Relaxed structures from a DFT study of these cases:
- C on O's site with added H near the interface of amorphous HfO2 on amorphous InGaZnO4
- C on O's site near the interface of amorphous HfO2 on amorphous InGaZnO4

They can include metastable forms and reference structures, such as a clean host or a free molecule. Learned potentials proposed many of the starting structures, and made any amorphous part.

A periodic cell (CGa20HHf40In20O159Zn20, net moment 1 μB), relaxed in r2SCAN:
261
Lattice="11 0 0 0 11 0 0 0 26.3517" pbc="T T T"
O 7.859 1.065 0.055
O 6.05 8.418 0.111
In 1.721 9.335 0.222
O 4.379 5.73 0.436
O 5.175 0.098 0.46
Ga 0.883 4.363 0.708
O 3.432 8.286 0.667
In 9.509 2.201 0.872
O 10.402 5.647 0.898
Zn 5.259 2.037 0.979
O 0.194 8.009 1.11
O 7.632 9.803 1.533
Zn 6.983 7.538 1.605
O 7.182 5.464 1.688
In 4.832 9.585 1.818
O 0.742 10.325 1.838
In 1.888 1.063 1.902
In 9.697 9.6 1.861
O 0.787 2.876 1.988
O 1.851 5.391 1.977
Zn 7.283 0.623 2.085
O 3.672 2.17 2.172
Ga 8.996 5.55 2.23
In 3.638 6.624 2.209
O 8.791 7.493 2.32
O 6.632 2.446 2.35
Ga 0.639 6.786 2.439
O 9.263 0.891 2.646
O 9.238 3.7 2.583
O 5.359 7.772 2.789
O 3.193 10.461 2.843
Zn 2.948 3.789 2.869
Zn 6.191 4.23 2.881
O 1.967 7.845 3.111
O 4.507 4.898 3.449
O 5.858 10.871 3.393
O 10.463 5.963 3.643
Ga 1.581 9.624 3.557
Zn 4.261 0.967 3.672
In 0.105 3.881 3.777
Zn 8.192 2.518 3.858
O 10.347 9.341 3.943
O 1.216 0.64 4.091
O 7.682 6.006 4.534
In 9.136 7.634 4.525
In 10.193 0.434 4.606
O 2.002 4.007 4.567
In 5.792 7.209 4.759
Ga 6.839 10.39 4.845
O 3.66 6.849 4.926
O 6.769 3.281 5.021
O 7.297 8.665 4.981
O 10.033 2.724 5.118
O 8.178 0.659 5.255
O 3.771 1.716 5.366
O 2.026 9.422 5.432
In 3.657 4.837 5.521
Ga 7.263 4.82 5.878
In 2.095 0.553 6.044
Zn 5.445 2.164 6.055
Ga 2.99 8.012 6.134
O 5.971 0.073 6.341
O 5.632 5.615 6.291
O 9.871 7.619 6.51
O 0.016 10.87 6.561
O 4.764 8.445 6.711
Zn 0.387 8.841 6.809
Ga 10.582 3.104 6.874
H 2.078 2.773 6.957
Ga 7.723 0.969 7.098
O 10.995 4.878 7.326
O 8.294 4.917 7.405
O 1.821 7.46 7.423
C 1.238 2.285 7.481
Ga 4.892 10.108 7.488
O 3.285 4.552 7.551
Ga 9.689 6.17 7.594
O 6.448 2.244 7.704
Zn 5.532 6.923 7.741
O 3.142 10.649 7.709
O 9.176 2.171 7.756
Zn 1.687 5.598 8.045
O 8.453 10.588 8.088
In 10.357 0.424 8.494
O 7.185 7.252 8.686
O 0.566 9.548 8.85
In 7.781 3.467 8.922
O 5.744 10.398 9.063
Zn 1.948 2.075 9.257
Ga 4.14 4.49 9.273
O 4.5 6.394 9.273
O 10.227 6.693 9.345
In 7.548 9.17 9.27
Ga 2.368 9.941 9.264
Zn 5.488 1.385 9.45
O 3.911 2.636 9.579
O 6.086 4.442 10.027
O 3.649 8.856 9.993
O 2.373 5.352 10.105
Ga 10.875 8.34 10.092
O 7.183 1.932 10.263
O 2.193 0.376 10.362
O 10.099 0.944 10.459
Ga 3.138 7.099 10.539
O 9.018 3.953 10.579
In 6.316 6.559 10.56
O 9.254 9.055 10.618
Ga 9.63 5.674 10.785
O 1.366 2.666 11.036
O 1.384 7.895 11.07
O 6.476 8.741 11.099
Ga 4.907 9.814 11.106
O 5.093 0.639 11.336
In 8.287 0.619 11.369
Zn 0.663 0.593 11.617
In 3.431 1.812 11.622
Ga 1.702 4.362 11.646
O 8.175 6.414 11.62
Zn 6.744 3.318 11.694
O 0 5.173 11.902
O 4.529 6.723 11.883
O 3.499 3.899 12.15
In 9.843 3.197 12.441
In 8.562 8.42 12.557
O 0.259 9.926 12.579
O 4.206 9.386 12.781
O 7.905 2.146 12.884
Ga 4.459 5.211 12.898
Ga 1.047 8.306 12.967
O 8.072 10.48 13.043
O 6.182 4.508 13.148
O 10.751 1.538 13.234
O 10.379 7.451 13.342
O 2.64 0.984 13.352
O 2.003 6.676 13.448
Zn 5.498 8.22 13.477
O 1.181 3.899 13.601
Zn 7.757 5.763 13.705
O 7.197 7.593 13.844
O 9.383 4.576 13.98
Zn 10.243 10.692 13.966
Hf 0.219 5.697 14.125
Zn 3.277 10.289 14.168
Hf 1.419 2.102 14.474
Hf 7.411 0.96 14.632
O 4.252 5.504 14.724
O 1.835 8.839 14.742
O 5.644 2.247 15.067
Hf 2.976 7.12 15.271
O 4.696 8.204 15.317
Hf 5.667 4.225 15.402
O 8.952 10.868 15.409
O 0.659 0.302 15.527
O 8.422 2.349 15.719
O 7.342 5.189 15.671
O 6.078 10.822 15.72
O 2.871 2.604 15.849
O 1.639 5.639 15.833
O 0.086 2.787 15.938
O 10.19 6.005 15.903
O 3.346 10.712 16.068
Hf 9.182 4.258 16.197
Hf 4.51 1.254 16.523
Hf 9.995 1.15 16.58
Hf 1.297 9.725 16.718
Hf 5.824 9.033 16.769
O 7.506 8.051 16.922
O 2.389 7.844 17.138
O 10.789 8.255 17.128
O 5.375 4.275 17.335
Hf 0.585 6.406 17.443
Hf 1.754 3.35 17.477
O 10.874 4.338 17.653
O 10.469 10.599 17.833
O 5.078 7.399 17.907
O 5.839 1.466 18.031
O 8.299 4.617 17.963
Hf 6.737 6.105 18.147
Hf 9.028 8.757 18.136
O 9.323 1.988 18.301
O 3.458 2.276 18.263
O 2.238 10.26 18.353
O 5.093 9.917 18.519
O 2.103 5.142 18.554
O 7.95 10.406 18.562
O 1.016 1.977 18.656
Hf 3.536 8.496 19.009
Hf 5.203 3.212 19.148
O 8.106 7.184 19.193
Hf 9.817 3.792 19.309
O 10.581 6.125 19.319
Hf 9.654 0.431 19.643
Hf 6.298 0.249 19.743
Hf 2.546 0.842 19.678
O 5.835 5.288 19.699
O 1.657 7.773 19.687
O 9.967 8.914 19.978
O 6.833 2.503 20.152
O 4.548 1.274 20.368
Hf 1.38 5.767 20.373
O 0.497 0.17 20.611
O 8.63 4.792 20.551
O 2.987 9.925 20.612
O 0.421 4.034 20.722
O 4.257 7.594 20.653
O 9.676 2.213 20.765
O 4.152 3.832 20.785
O 8.095 0.177 20.922
Hf 9.254 6.712 20.911
Hf 0.787 9.123 21.035
O 2.259 1.996 21.377
O 5.971 9.926 21.438
Hf 4.67 5.721 21.586
Hf 7.518 3.542 21.723
O 0.16 7.029 21.75
Hf 0.371 2.241 21.868
O 7.885 7.839 21.852
O 2.545 5.934 21.985
Hf 4.173 9.226 22.25
Hf 4.112 2.335 22.315
O 6.511 5.209 22.283
Hf 7.885 9.788 22.393
O 2.073 8.692 22.599
O 10.055 9.56 22.568
O 4.018 0.225 22.833
O 6.147 2.42 22.863
O 8.961 5.68 22.87
O 5.083 7.392 23.088
O 4.149 4.293 23.208
O 8.69 2.922 23.256
O 0.603 0.824 23.449
Hf 1.528 6.966 23.448
O 0.39 3.406 23.514
Hf 7.243 6.736 23.555
O 8.501 0.136 24.005
O 7.246 8.772 24.117
O 3.248 2.122 24.285
Hf 9.685 4.436 24.338
Hf 10.383 10.435 24.366
O 3.949 9.271 24.508
O 6.107 0.315 24.559
Hf 7.292 2.007 24.572
O 0.091 6.034 24.601
O 2.951 6.348 24.7
Hf 4.11 0.248 24.86
O 5.887 5.845 24.881
O 0.602 8.645 24.874
Hf 1.192 2.079 24.998
Hf 4.008 4.363 25.174
O 8.477 6.355 25.276
Hf 4.577 7.429 25.317
O 8.243 3.609 25.622
O 5.573 3.071 25.708
Hf 7.258 10.04 25.789
O 10.771 0.837 25.912
O 10.747 3.377 25.924
Hf 10.146 7.298 25.857
O 9.288 9.272 25.896
O 2.266 3.7 26.001
O 2.366 0.399 26.106
Zn 6.879 4.867 26.235

A periodic cell (CGa20HHf40In20O159Zn20, net moment 1 μB), relaxed in r2SCAN:
261
Lattice="11 0 0 0 11 0 0 0 26.3517" pbc="T T T"
O 7.862 1.089 0.042
O 6.039 8.448 0.112
In 1.706 9.363 0.241
O 5.185 0.125 0.434
O 4.373 5.747 0.429
Ga 0.855 4.422 0.686
O 3.421 8.311 0.66
O 10.346 5.65 0.835
Zn 5.219 2.064 0.936
In 9.5 2.229 0.862
O 0.177 8.007 1.132
O 7.629 9.841 1.529
Zn 6.931 7.524 1.594
O 7.149 5.473 1.656
In 4.845 9.619 1.802
O 0.717 10.351 1.843
In 1.845 1.122 1.862
In 9.68 9.573 1.866
O 0.757 2.937 1.97
O 1.809 5.473 1.96
Zn 7.264 0.655 2.069
O 3.63 2.255 2.109
Ga 8.976 5.576 2.168
In 3.62 6.657 2.182
O 6.589 2.473 2.295
O 8.732 7.491 2.308
Ga 0.643 6.868 2.521
O 9.207 3.74 2.55
O 9.216 0.981 2.702
O 3.209 10.589 2.718
Zn 2.894 3.848 2.841
Zn 6.124 4.242 2.809
O 5.32 7.802 2.789
O 1.981 7.933 3.149
O 4.477 4.933 3.44
O 5.841 10.915 3.387
Ga 1.701 9.749 3.544
Zn 4.276 1.082 3.616
O 10.425 6.003 3.637
Zn 8.176 2.511 3.805
In 0.042 3.901 3.759
O 10.236 9.314 3.933
O 1.167 0.688 4.062
O 1.924 4.074 4.529
In 9.045 7.628 4.531
In 10.165 0.363 4.624
O 7.566 6.007 4.554
In 5.711 7.194 4.767
Ga 6.807 10.396 4.835
O 6.749 3.187 4.987
O 3.619 6.833 4.962
O 7.206 8.657 4.97
O 9.911 2.867 5.151
O 8.166 0.615 5.31
O 3.797 1.921 5.278
O 2.38 9.671 5.31
In 3.595 4.78 5.514
Ga 7.132 4.746 5.81
In 2.111 0.713 6.051
Zn 5.451 2.115 6.089
Ga 2.984 8.125 6.063
O 5.539 5.498 6.338
O 5.934 0.037 6.354
O 10.935 10.72 6.51
O 9.668 7.648 6.552
Ga 9.888 3.554 6.84
O 4.777 8.352 6.783
Zn 0.182 8.841 6.909
H 1.04 3.058 7.028
Ga 7.688 0.881 7.148
O 1.687 7.611 7.24
O 8.26 4.71 7.295
C 1.222 2.075 7.479
O 2.996 4.702 7.524
O 10.703 5.059 7.453
Ga 4.887 10.042 7.511
Zn 1.424 5.782 7.728
O 3.182 10.645 7.74
O 6.418 2.175 7.762
O 9.122 2.164 7.782
Ga 9.243 6.385 7.795
Zn 5.585 6.832 7.765
O 8.507 10.591 8.168
In 10.455 0.533 8.422
O 7.449 7.096 8.55
O 0.555 9.591 8.916
In 7.758 3.386 9.053
O 5.8 10.302 9.062
Ga 3.807 4.572 9.216
In 7.599 9.093 9.244
Zn 1.828 2.208 9.295
O 4.607 6.292 9.316
Ga 2.37 9.984 9.264
Zn 5.477 1.385 9.438
O 10.204 6.827 9.421
O 3.856 2.743 9.538
O 3.62 8.818 9.97
O 6.318 4.393 10.237
O 2.38 5.427 10.24
Ga 10.867 8.453 10.208
O 7.198 1.815 10.319
O 2.165 0.424 10.354
O 10.149 0.97 10.435
O 9.227 3.937 10.49
In 6.37 6.448 10.64
Ga 3.137 7.127 10.655
O 9.206 9.142 10.7
Ga 9.715 5.681 10.801
O 6.453 8.592 10.987
Ga 4.94 9.771 11.021
O 1.354 2.731 11.09
O 1.381 7.931 11.148
O 5.005 0.615 11.211
In 8.389 0.52 11.36
Zn 0.665 0.563 11.621
In 3.395 1.812 11.594
O 8.255 6.401 11.658
Zn 6.756 3.222 11.798
Ga 1.74 4.398 11.758
O 4.55 6.705 11.944
O 0.038 5.212 11.971
O 3.526 3.858 12.22
In 9.901 3.178 12.401
In 8.587 8.404 12.635
O 0.204 9.894 12.567
O 4.274 9.402 12.732
O 7.974 2.106 12.886
Ga 4.488 5.177 12.94
Ga 1.049 8.3 13.022
O 7.957 10.441 13.043
O 10.79 1.522 13.235
O 6.204 4.481 13.222
O 2.66 0.962 13.349
O 10.388 7.461 13.431
O 2.018 6.65 13.473
Zn 5.501 8.187 13.456
O 1.208 3.893 13.65
Zn 7.795 5.723 13.725
O 7.188 7.542 13.847
O 9.411 4.534 13.994
Zn 10.31 10.692 14.009
Zn 3.339 10.271 14.147
Hf 0.219 5.684 14.165
Hf 1.453 2.083 14.484
Hf 7.427 0.927 14.622
O 1.868 8.839 14.729
O 4.263 5.481 14.765
O 5.662 2.226 15.072
Hf 2.995 7.096 15.284
O 4.701 8.201 15.294
Hf 5.69 4.203 15.422
O 8.978 10.85 15.393
O 0.677 0.285 15.525
O 8.434 2.325 15.728
O 7.361 5.177 15.703
O 6.095 10.806 15.726
O 2.896 2.59 15.858
O 1.643 5.627 15.857
O 10.182 5.99 15.932
O 0.114 2.764 15.954
O 3.367 10.695 16.054
Hf 9.19 4.231 16.216
Hf 4.527 1.236 16.527
Hf 10.006 1.141 16.584
Hf 1.32 9.716 16.72
Hf 5.831 9.017 16.759
O 7.519 8.051 16.914
O 2.404 7.845 17.137
O 10.805 8.252 17.123
O 5.39 4.273 17.356
Hf 1.768 3.346 17.483
Hf 0.588 6.401 17.458
O 10.885 4.326 17.663
O 10.486 10.593 17.833
O 5.086 7.387 17.896
O 5.853 1.462 18.034
O 8.309 4.598 17.982
Hf 6.75 6.091 18.146
Hf 9.039 8.755 18.131
O 9.338 1.982 18.3
O 3.471 2.27 18.267
O 2.257 10.267 18.346
O 5.108 9.912 18.51
O 2.112 5.141 18.561
O 7.966 10.406 18.558
O 1.03 1.978 18.667
Hf 3.55 8.497 19.005
Hf 5.212 3.209 19.154
O 8.118 7.182 19.187
Hf 9.827 3.786 19.318
O 10.589 6.127 19.323
Hf 9.668 0.425 19.644
Hf 6.31 0.251 19.738
Hf 2.559 0.846 19.681
O 5.854 5.289 19.707
O 1.666 7.775 19.68
O 9.975 8.917 19.978
O 6.847 2.508 20.15
O 4.561 1.281 20.37
Hf 1.388 5.769 20.377
O 0.511 0.167 20.611
O 8.646 4.798 20.557
O 4.269 7.599 20.646
O 2.999 9.927 20.605
O 0.43 4.039 20.727
O 9.691 2.206 20.763
O 4.152 3.843 20.781
O 8.103 0.181 20.917
Hf 9.26 6.723 20.912
Hf 0.797 9.125 21.028
O 2.267 2.002 21.376
O 5.975 9.938 21.436
Hf 4.675 5.732 21.582
Hf 7.514 3.562 21.718
O 0.168 7.042 21.747
O 7.89 7.857 21.846
Hf 0.379 2.247 21.867
O 2.551 5.952 21.986
Hf 4.18 9.242 22.246
Hf 4.115 2.352 22.313
O 6.514 5.227 22.286
Hf 7.891 9.803 22.395
O 2.075 8.711 22.599
O 10.057 9.57 22.575
O 4.014 0.245 22.827
O 6.146 2.438 22.855
O 8.966 5.703 22.863
O 5.08 7.411 23.081
O 8.692 2.941 23.243
O 4.149 4.313 23.199
Hf 1.531 6.986 23.446
O 0.603 0.839 23.451
O 0.394 3.423 23.503
Hf 7.244 6.759 23.55
O 8.507 0.153 24.004
O 7.238 8.793 24.115
O 3.251 2.151 24.287
Hf 9.687 4.455 24.329
Hf 10.388 10.45 24.37
O 6.109 0.336 24.54
O 3.956 9.291 24.498
Hf 7.295 2.024 24.558
O 0.094 6.052 24.592
O 2.953 6.365 24.695
Hf 4.108 0.266 24.852
O 5.883 5.875 24.874
O 0.607 8.664 24.887
Hf 1.19 2.104 24.994
Hf 3.993 4.387 25.163
O 8.472 6.39 25.255
Hf 4.576 7.452 25.307
O 8.243 3.63 25.606
O 5.573 3.104 25.681
Hf 7.258 10.067 25.783
O 10.771 0.86 25.919
O 10.742 3.391 25.906
Hf 10.143 7.312 25.85
O 9.286 9.289 25.897
O 2.246 3.741 25.994
O 2.357 0.421 26.086
Zn 6.856 4.862 26.209

A periodic cell (CGa20HHf40In20O159Zn20, charge +1), relaxed in r2SCAN:
261
Lattice="11 0 0 0 11 0 0 0 26.3517" pbc="T T T"
O 7.858 1.166 0.1
O 6.054 8.476 0.134
In 1.695 9.39 0.246
O 4.377 5.8 0.443
O 5.187 0.112 0.478
Ga 0.846 4.426 0.656
O 3.422 8.358 0.696
Zn 5.254 2.056 0.854
In 9.597 2.193 0.892
O 10.365 5.694 0.872
O 0.159 8.058 1.139
O 7.702 9.849 1.528
O 7.201 5.553 1.642
Zn 6.986 7.652 1.647
O 0.732 2.885 1.94
O 1.825 5.468 1.914
In 9.722 9.608 1.938
In 4.785 9.656 1.886
O 0.749 10.362 1.915
In 1.925 1.082 1.963
O 3.643 2.257 2.031
Zn 7.31 0.671 2.074
Ga 9.002 5.615 2.227
In 3.639 6.691 2.209
O 8.778 7.544 2.402
O 6.377 2.397 2.495
Ga 0.646 6.845 2.466
O 9.185 3.755 2.551
O 9.236 1.001 2.737
Zn 2.893 3.877 2.688
Zn 6.17 4.29 2.653
O 5.353 7.83 2.834
O 3.231 10.566 2.971
O 1.974 7.906 3.142
O 4.511 4.902 3.324
O 5.931 10.881 3.386
Zn 4.651 1.365 3.492
O 10.466 5.993 3.642
Ga 1.627 9.686 3.646
In 0.06 3.896 3.747
Zn 8.228 2.555 3.843
O 10.301 9.411 4.054
O 1.25 0.643 4.173
O 1.975 3.977 4.427
O 7.667 6.016 4.582
In 9.114 7.654 4.58
In 10.23 0.506 4.694
In 5.771 7.176 4.79
O 3.636 6.741 4.899
Ga 6.855 10.366 4.859
O 10.003 2.752 5.116
O 6.933 3.206 5.109
O 7.27 8.638 5.059
O 3.971 2.141 5.183
In 3.704 4.657 5.341
O 8.223 0.555 5.358
O 1.901 9.36 5.547
In 2.406 0.88 5.942
Ga 7.277 4.798 5.894
Zn 5.603 2.142 6.077
Ga 2.972 7.929 6.084
O 5.881 0.054 6.285
O 5.572 5.472 6.271
O 9.905 7.544 6.548
O 4.756 8.318 6.686
O 0.065 0.38 6.811
Zn 0.471 8.664 6.835
Ga 10.586 3.018 6.893
Ga 7.779 0.924 7.149
C 0.92 1.663 7.284
H 2.812 3.429 7.401
O 3.127 4.343 7.396
O 0.007 4.766 7.371
Ga 4.915 9.993 7.441
O 8.261 4.894 7.456
O 1.912 7.353 7.474
Ga 9.702 6.069 7.607
O 3.199 10.623 7.638
O 6.451 2.134 7.778
O 9.138 2.148 7.844
Zn 5.425 6.742 7.753
Zn 1.66 5.54 8.105
O 8.454 10.5 8.118
In 10.251 0.37 8.744
O 7.061 7.158 8.707
O 0.509 9.459 8.754
In 7.74 3.412 8.962
O 5.76 10.287 9.016
Zn 1.76 1.873 9.098
Ga 2.347 9.871 9.13
O 4.396 6.181 9.271
In 7.525 9.06 9.258
Zn 5.45 1.277 9.383
O 3.785 2.517 9.406
O 10.206 6.611 9.356
Ga 4.122 4.34 9.734
O 3.615 8.771 9.904
O 6.066 4.368 10.135
O 2.225 5.31 10.067
Ga 10.853 8.265 10.058
O 2.048 0.228 10.311
O 7.085 1.882 10.317
Ga 3.066 7.044 10.5
O 8.972 3.897 10.59
In 6.278 6.513 10.597
O 9.243 8.992 10.601
O 9.93 0.942 10.672
Ga 9.6 5.608 10.808
O 1.352 2.579 10.914
O 1.355 7.87 11.055
O 6.449 8.693 11.102
Ga 4.848 9.703 11.062
O 4.995 0.536 11.226
In 8.053 0.502 11.442
In 3.318 1.682 11.473
Ga 1.635 4.263 11.578
O 8.156 6.373 11.626
Zn 0.594 0.507 11.662
Zn 6.675 3.245 11.76
O 3.629 3.914 11.751
O 4.461 6.673 11.834
O 10.96 5.057 11.908
In 9.739 3.064 12.41
In 8.607 8.374 12.589
O 0.17 9.852 12.608
O 4.19 9.322 12.763
O 7.834 2.069 12.937
Ga 4.397 5.167 12.87
Ga 1.032 8.258 12.969
O 7.996 10.392 13.126
O 6.121 4.477 13.156
O 2.652 0.952 13.29
O 10.8 1.54 13.269
O 10.389 7.352 13.317
O 1.996 6.645 13.428
O 1.412 3.88 13.504
Zn 5.534 8.238 13.498
Zn 7.751 5.703 13.683
O 7.206 7.543 13.835
O 9.408 4.489 13.956
Zn 10.297 10.684 14.043
Hf 0.239 5.608 14.091
Zn 3.279 10.256 14.15
Hf 1.488 2.099 14.457
Hf 7.435 0.917 14.71
O 4.182 5.431 14.679
O 1.826 8.813 14.72
O 5.674 2.225 15.117
Hf 2.96 7.094 15.257
O 4.699 8.144 15.312
Hf 5.634 4.202 15.41
O 0.711 0.299 15.527
O 9.008 10.864 15.46
O 7.338 5.13 15.609
O 8.479 2.33 15.739
O 6.084 10.791 15.747
O 2.933 2.595 15.833
O 1.641 5.589 15.821
O 0.162 2.817 15.888
O 10.198 5.979 15.852
O 3.362 10.677 16.041
Hf 9.164 4.257 16.185
Hf 4.517 1.221 16.544
Hf 10.071 1.182 16.603
Hf 1.298 9.705 16.721
Hf 5.807 9.002 16.776
O 7.496 8.04 16.93
O 2.371 7.824 17.118
O 10.774 8.243 17.112
O 5.379 4.321 17.348
Hf 1.77 3.366 17.446
Hf 0.565 6.39 17.418
O 10.861 4.327 17.64
O 10.485 10.597 17.835
O 8.287 4.648 17.95
O 5.061 7.402 17.926
O 5.85 1.484 18.034
Hf 9.026 8.768 18.135
Hf 6.73 6.115 18.181
O 9.331 1.998 18.297
O 3.462 2.289 18.258
O 2.252 10.26 18.337
O 2.091 5.152 18.539
O 5.087 9.936 18.504
O 1.019 1.948 18.566
O 7.954 10.415 18.568
Hf 3.532 8.507 19.013
Hf 5.196 3.227 19.151
O 8.099 7.209 19.208
Hf 9.812 3.812 19.309
O 10.579 6.138 19.304
Hf 9.654 0.441 19.64
Hf 6.3 0.266 19.74
Hf 2.543 0.851 19.667
O 5.837 5.303 19.728
O 1.661 7.792 19.685
O 9.97 8.923 19.978
O 6.834 2.531 20.145
O 4.548 1.295 20.362
Hf 1.376 5.784 20.36
O 0.504 0.187 20.598
O 8.635 4.822 20.551
O 2.986 9.947 20.605
O 9.695 2.223 20.744
O 0.425 4.044 20.702
O 4.254 7.617 20.656
O 4.147 3.851 20.788
O 8.092 0.21 20.922
Hf 9.256 6.752 20.911
Hf 0.794 9.14 21.027
O 2.257 2.013 21.359
O 5.969 9.955 21.431
Hf 4.66 5.745 21.595
Hf 7.5 3.584 21.711
O 0.163 7.055 21.741
Hf 0.372 2.255 21.864
O 7.89 7.889 21.854
O 2.536 5.954 21.98
Hf 4.176 9.253 22.246
Hf 4.107 2.358 22.315
O 6.504 5.248 22.294
Hf 7.88 9.835 22.401
O 2.071 8.722 22.598
O 10.043 9.598 22.573
O 4.027 0.254 22.833
O 6.145 2.456 22.86
O 8.954 5.731 22.866
O 5.079 7.432 23.077
O 8.709 2.94 23.203
O 4.14 4.322 23.212
Hf 1.535 6.994 23.444
O 0.603 0.856 23.458
O 0.412 3.436 23.498
Hf 7.226 6.796 23.537
O 8.495 0.184 24.03
O 7.199 8.835 24.113
O 3.237 2.135 24.286
Hf 9.707 4.456 24.28
Hf 10.381 10.46 24.369
O 3.946 9.304 24.504
O 6.105 0.382 24.593
Hf 7.302 2.065 24.557
O 0.089 6.069 24.594
O 2.961 6.401 24.701
Hf 4.108 0.271 24.86
O 5.864 5.907 24.87
O 0.611 8.682 24.889
Hf 1.209 2.106 25.001
Hf 4.017 4.433 25.175
O 8.448 6.46 25.268
Hf 4.58 7.492 25.337
O 8.236 3.695 25.534
O 5.586 3.136 25.67
Hf 10.142 7.344 25.842
Hf 7.265 10.084 25.795
O 10.794 0.847 25.931
O 10.732 3.403 25.893
O 9.284 9.301 25.866
O 2.257 3.766 25.982
O 2.377 0.422 26.131
Zn 6.98 5.019 26.158
